{"compound": "Sc3Mg2Pd3", "space_group": "Immm", "method": "DFT-r2SCAN", "wavelength at the reflectance minimum [nm]": 410, "reflectance at the local minimum of the reflection spectrum [%]": 27}
{"compound": "Sc6Pd5Ga", "space_group": "Cmmm", "method": "DFT-r2SCAN", "wavelength at the reflectance minimum [nm]": 460, "reflectance at the local minimum of the reflection spectrum [%]": 25}